Calculated properties

formula & space group & case & theory & remark & result \\
\hline
copper titanium telluride (CuTi$_4$Te$_8$) & P3m1 & (0001) surface, slab: large & BEEF-vdW, on RPBE's structures & relaxed again to a c axis 11% longer than its try's & Cl adsorption energy (BEEF-vdW) 0.01 eV \\
Os-Al compound OsAl$_6$ & Cmcm & (111) surface, slab: large & BEEF-vdW, on RPBE's structures & - & Cl adsorption energy (BEEF-vdW) -1.91 eV; ΔE_OH* (BEEF-vdW) -1.87 eV; BEEF-vdW adsorption energy of Cl relative to that of OH -0.03 eV \\